Calculated properties

O₂/c-TaN(100), clean surface, distorted (coverage 0.65 per nm², reacted: split into 2 × O (on Ta), 1 O-O bond opened) was studied in RPBE (remark: the same calculation in r2SCAN+rVV10 missed its lab check; the thin slab distorts; the surface is metastable, as it has a lower form; other products may be lower), where its E_ads for reactive adsorption from the gas phase (negative if exothermic) equals -7.82 eV.
An O atom (neighbours Ga at 1.87 Å (which has 4 O), In at 2.15 Å (5 O), In at 2.17 Å (5 O); 2.83 Å from the defect) at an O vacancy holding one H (charge +1; as H on metal; the missing O was bonded to 1 In, 1 Ga and 2 Zn; nearest metals Zn at 2.0 Å, Zn at 2.0 Å, In at 2.5 Å, Ga at 2.9 Å and Ga at 3.2 Å) in a-In–Ga–Zn–O with cation ratio In:Ga:Zn = 3:1:2 was studied in r2SCAN ΔSCF (remark: not checked against measurements; a learned potential made the glass; without the cell's charged background, about 0.2 eV higher per unit of positive charge), where its core-electron binding energy shift ΔCEBE of O 1s from the O mean in the defect-free film equals 0.31 eV.
one Co atom on substrate-free monolayer 1H-WS₂ with an isolated O_S point defect in the top S sublayer was studied in r2SCAN+rVV10 (remark: this method missed its lab check), where its adsorption energy at the most stable site, relative to the isolated atom (positive = bound) equals 2.14 eV, its transition-state energy relative to the isolated atom, for passage through the sheet equals 1.67 eV, its energy of the Co atom at its global minimum site, bulk Co as reference equals 2.76 eV, its ETS for penetration vs. bulk Co equals 6.56 eV, its energy relative to an adatom on the pristine sheet at its deepest site equals 0.01 eV and its energy relative to an adatom on the pristine sheet at the transition state for passing through equals 3.81 eV.
an O vacancy with added Cl near the interface of amorphous Al2O3 on amorphous InGaZnO4 (1.2 Å into the amorphous Al2O3 from interface 1) was studied in HSE06 hybrid DFT (remark: one site in one model), where its net spin moment, q = +1 equals 0.00 Bohr magnetons, its Cl–Ga bond length, the shortest bond of the Cl atom, in charge state +1 equals 2.217 angstrom and its Q(Cl) from IAO analysis, charge state +1 equals -0.12 e.
Within optB88-vdW//rev-vdW-DF2, Al(C₂H₅)₃* dissociation into Al(C₂H₅)₂* and C₂H₅* on the Al-terminated θ-CuAl₂(001) surface (remark: the same calculation in rev-vdW-DF2 missed its lab check; the saddle has no imaginary mode on a rigid slab) is found to have an ETS − EIS, with the adsorbed reactant as initial state of 0.23 eV and a transition-state energy relative to the gas-phase reactant of -1.07 eV.
RuO4 adsorbed on a full inhibitor layer of CF3COOH (bound by CF3COOH → C2O2F3* + ½ H2; 6.3 per nm²) on bare Ru(0001) surface (1.57 nm² supercell) was studied in r2SCAN+rVV10 (remark: not checked against measurements; it binds more strongly between the inhibitors), where its energy of molecular adsorption, with negative values meaning bound equals -0.30 eV.
Within ωB97M-V//r2SCAN+rVV10, Si(OEt)4 adsorbed on bare amorphous InGaZnO4 (coverage 0.86 per nm², reacted: split into SiC6H15O3 (on O and Zn) and C2H5O (on Zn), 1 Si-O bond opened) (remark: not checked against measurements; one small patch, and a learned potential made the glass; other products may be lower) is found to have an E_ads for reactive adsorption from the gas phase (negative if exothermic) of -3.32 eV.
The reaction O-H* + Ru(acac)2(CO)2 → O-Ru(acac)(CO)2* + Hacac (Ru(acac)2(CO)2 = bis(acetylacetonato)dicarbonylruthenium) at a full inhibitor layer of (dimethylamino)trimethylsilane (bound by SiMe3(NMe2) + H* → SiC3H9* + C2H7N; 2.8 per nm²), less one molecule per cell, on a-SiO₂ with an OH site density of 4.1 sites/nm² (1.45 nm² supercell) was studied in ωB97M-V//r2SCAN+rVV10 (remark: not checked against measurements; one patch of a glass that a learned potential made; the slab has a lower form), where its reaction energy from the separated reactants to the adsorbed products equals -0.30 eV and its reaction energy between isolated reactants and isolated products equals 0.77 eV.